Calculated properties

We ran a mean-field microkinetic model on RPBE//rev-vdW-DF2 (worse than guessing on published processes) on Ru deposition on an Ru(0001) substrate by thermal ALD with sequential exposures to RuOF$_{4}$ and then HCHO (doses: 10 Pa for 2 s then 100 Pa for 10 s, with 5 s purges) (remark: this model missed its lab check; depends on steps whose barriers are unknown; etching; that may be false, as this functional puts deposition too far uphill; etching may be this functional's error) and found that its net Ru deposition per ALD cycle at 400 °C is -1.6 atoms/nm².
When the exchange reaction NbI$_{5}$(g) + Si$_{2}$H$_{6}$(g) → NbHI$_{4}$(g) + SiH$_{3}$SiH$_{2}$I(g) is calculated with ωB97M-V//ωB97X-D3(BJ) (remark: not checked against measurements), the molar reaction enthalpy Δ$_{r}$H at T = 298 K is -10.7 kJ mol⁻¹, the molar Gibbs energy change on reaction at 100 °C and a pressure of 1 bar is -20.2 kJ mol⁻¹, the molar Gibbs energy change on reaction at 200 °C and a pressure of 1 bar is -22.9 kJ mol⁻¹, the molar Gibbs energy change on reaction at 300 °C and a pressure of 1 bar is -25.7 kJ mol⁻¹ and the molar Gibbs energy change on reaction at 400 °C and a pressure of 1 bar is -28.4 kJ mol⁻¹.
When O bound to the Sc vacancy in ScAl in Pm-3m, cubic (O coordination: 2 Al + 3 Sc, incl. E$_{f}$ of the Sc vacancy, μ_O from O$_{2}$(g), μ_Sc from elemental Sc) is calculated with r²SCAN (remark: not checked against measurements; a site further from the vacancy may bind it more), the dissolution energy neglecting zero-point vibrations is -3.64 eV and the dissolution energy including zero-point vibrational energy is -3.61 eV.
We ran CCSD(T)//ωB97X-D3(BJ) on gas-phase TeBr⁺ production via e⁻ + TeBr(NH$_{2}$) → TeBr⁺ + NH$_{2}$ + 2e⁻ (remark: not checked against measurements) and found that its 0 K thermochemical limit for the reaction is 10.97 eV.